Computed values

Q: What does PBEsol on HSE06 geometries give for N incorporated on the O sublattice in rutile tin dioxide [P4₂/mnm, #136] (charge 0, spin 1/2, about C2v symmetry, nucleus: Sn with 5 O at 2.05 to 2.08 Å and 1 N at 2.11 Å, 2.11 Å from the atom with the most spin, mean of 2 alike) (remark: the isotropic part lacks core polarization)?
A: The isotropic ¹¹⁹Sn hyperfine coupling a is 352 MHz and the axial ¹¹⁹Sn hyperfine coupling b (A∥ = a + 2b) is 8.02 MHz.